ordered GaP0.2As0.6Sb0.2 in Imm2 was studied in DFT-LDA, where its energy of formation equals -0.27 eV per atom.
Within r²SCAN, AuAsS4 in P-1 (remark: doubtful: it includes the strain energy of another functional's geometry) is found to have an energy of formation of -0.05 eV per atom.
intermetallic TaVPd10 in C2/m was studied in GGA-PBEsol, where its energy of formation equals -0.32 eV per atom.
Sc4Mo4B5C in P1 was studied in OFR2 (remark: doubtful: it includes the strain energy of another functional's geometry), where its energy of formation equals -0.30 eV per atom.
ordered GeS0.5Se0.5 in P21/c was studied in MACE-MPA-0 (machine-learned potential) (remark: doubtful: it includes the strain energy of another functional's geometry), where its energy of formation equals -0.24 eV per atom.
Within PET-OMat-S (machine-learned potential), intermetallic V6CoRh in Pm-3 is found to have an energy of formation of -0.24 eV per atom.
Within HSE, intermetallic La2Pd2Au3 in C2/m (remark: doubtful: it includes the strain energy of another functional's geometry) is found to have an energy of formation of -0.87 eV per atom.
Y3RuAu2 in P4/mmm was studied in r²SCAN, where its energy of formation equals -0.78 eV per atom.
Within DFT-LDA, ordered HgGe0.5Si0.5P2 in I-4 is found to have an energy of formation of -0.07 eV per atom.
Within OFR2, intermetallic Ir5Co9 in P3m1 (remark: doubtful: it includes the strain energy of another functional's geometry) is found to have an energy of formation of 0.07 eV per atom.
SrRuSi3 (strontium ruthenium silicide) in I4mm was studied in r²SCAN, where its energy of formation equals -0.46 eV per atom.
Experiment gives CuBiSe2 (phase not stated) a formation enthalpy of -105.9 kJ/mol, or -0.2744 eV/atom (298 K, EMF). Within DFT-LDA, CuBiSe2 in Pnma (remark: doubtful: it includes the strain energy of another functional's geometry) is found to have an energy of formation of -0.21 eV per atom.
Within r²SCAN, RhCo in P-3m1 is found to have an energy of formation of 0.05 eV per atom.
Within r²SCAN, ordered Hg0.6Zn0.4Te in Imm2 is found to have an energy of formation of -0.34 eV per atom.
PtPd5Cu6 in Cmmm was studied in HSE (remark: doubtful: it includes the strain energy of another functional's geometry), where its energy of formation equals -0.20 eV per atom.
LaRhNP in P4/nmm was studied in PET-MAD-S 1.6 (machine-learned potential), where its energy of formation equals -1.38 eV per atom.
Within SevenNet-0 (machine-learned potential), intermetallic Sc3Pd2Al3Ga in P-6 is found to have an energy of formation of -0.81 eV per atom.
Within GGA-PBEsol, intermetallic HfZr2Ru3 in P-3m1 is found to have an energy of formation of -0.68 eV per atom.
intermetallic Nb2VCr21 in C2/m was studied in HSE (remark: doubtful: the reference from which the result counts may be unsound), where its energy of formation equals 0.94 eV per atom.
WAs in I41md was studied in r2SCAN+rVV10 (remark: doubtful: it includes the strain energy of another functional's geometry), where its energy of formation equals 0.14 eV per atom.
Within MACE-MPA-0 (machine-learned potential), Ni2GaP (nickel gallium phosphide) in P21/c is found to have an energy of formation of -0.47 eV per atom.
Cs2Ni3Te4 (cesium nickel telluride) in Fmmm was studied in PET-OMat-S (machine-learned potential), where its energy of formation equals -0.49 eV per atom.
Mn8In in I4/mmm was studied in GGA-PBEsol, where its energy of formation equals 0.12 eV per atom.
ordered Sn0.375Ge0.625S0.25Se0.5Te0.25 in I4mm was studied in r²SCAN (remark: doubtful: it includes the strain energy of another functional's geometry), where its energy of formation equals -0.19 eV per atom.